DFT results

substitutional In impurity at a lattice site 4.4 Å beneath the (10-11) surface of Ru by rev-vdW-DF2 → height h of In above the top atoms of the bare surface -4.33 Å, off-site relaxation distance of indium 0.04 Å, distance from the indium atom to its nearest ruthenium neighbor 2.72 Å, Bader effective charge of In 0.52 e, maximum displacement of the host atoms 0.15 Å
In incorporated at one Si lattice site in the surface plane of CoSi2(110) with mixed Co–Si termination by rev-vdW-DF2 → height h of In above the top atoms of the bare surface 0.65 Å, off-site relaxation distance of indium 0.74 Å, distance from the indium atom to its nearest cobalt neighbor 2.60 Å, distance from the indium atom to its nearest silicon neighbor 2.69 Å, Bader effective charge of In 0.39 e, maximum displacement of the host atoms 0.20 Å
In incorporated at one Si lattice site in the surface plane of NiSi(010) with mixed Ni–Si termination, lattice parameters b < a < c by rev-vdW-DF2 → height h of In above the top atoms of the bare surface 0.60 Å, off-site relaxation distance of indium 0.68 Å, distance from the indium atom to its nearest nickel neighbor 2.65 Å, distance from the indium atom to its nearest silicon neighbor 3.05 Å, Bader effective charge of In 0.35 e, maximum displacement of the host atoms 0.12 Å
Al-terminated NiAl(100) surface with one Al atom at 5.7 Å depth replaced by In by rev-vdW-DF2 → height h of In above the top atoms of the bare surface -5.68 Å, off-site relaxation distance of indium 0.05 Å, distance from the indium atom to its nearest nickel neighbor 2.59 Å, distance from the indium atom to its nearest aluminum neighbor 2.90 Å, Bader effective charge of In 0.17 e, maximum displacement of the host atoms 0.14 Å
one substitutional indium atom on the molybdenum sublattice 1.7 Å below the hexagonal MoSi2(10-11) surface terminated by silicon, structural relaxation displaces indium from the site by rev-vdW-DF2 → height h of In above the top atoms of the bare surface 0.23 Å, off-site relaxation distance of indium 1.99 Å, distance from the indium atom to its nearest silicon neighbor 2.64 Å, distance from the indium atom to its nearest molybdenum neighbor 2.92 Å, Bader effective charge of In 0.37 e, maximum displacement of the host atoms 0.74 Å